HfScV$_2$W$_2$ [Imm2, orthorhombic] by PET-MAD-S 1.6 (machine-learned potential) → Debye temperature from elastic constants 307.1 K